Calculated properties

When TiTlAuAg2S4 [P-42m] is calculated with r²SCAN (remark: doubtful: the cell and its end members may not have kept one structure), the energy of mixing from Ag3TlTiS4 and Au3TlTiS4 in the P-43m structure is -0.103 meV/atom.